## wurtzite AlN, defect pair of a C-on-N substitution and a S-on-N substitution (C_N–S_N), charge +1, spin 1/2, about Cs symmetry, nucleus: Al with 3 N at 1.85 to 1.86 Å and 1 S at 2.21 Å, 3.15 Å from the atom with the most spin
PBEsol on HSE06 geometries results
remark: the isotropic part lacks core polarization
isotropic ²⁷Al hyperfine coupling a: 6.33 MHz
axial ²⁷Al hyperfine coupling b (A∥ = a + 2b): 0.56 MHz

## sapphire (Al2O3), defect pair of a Zn-on-Al substitution and an O vacancy (Zn_Al–V_O), charge +2, spin 1/2, about C1 symmetry, nucleus: Al with 6 O at 1.84 to 2.00 Å, 1.87 Å from the atom with the most spin
DD-PBE0 on HSE06 geometries results
remark: the isotropic part lacks core polarization
isotropic ²⁷Al hyperfine coupling a: -12.2 MHz
axial ²⁷Al hyperfine coupling b (A∥ = a + 2b): -0.43 MHz